First-principles data

## Ag₂GaInO₄ [#162]
MACE-MPA-0 (machine-learned potential) results
formation energy: -1.26 eV atom⁻¹

## Pt₄S₇Se₃Sn [#156]
DFT (LDA) results
remark: doubtful: it includes the strain energy of another functional's geometry
formation energy: -0.47 eV atom⁻¹

## LaO₈Ta₂Y [#3]
r2SCAN+rVV10 results
remark: doubtful: it includes the strain energy of another functional's geometry
formation energy: -3.62 eV atom⁻¹

## F₆GaSb [#148]
MS2 results
remark: doubtful: it includes the strain energy of another functional's geometry
formation energy: -2.40 eV atom⁻¹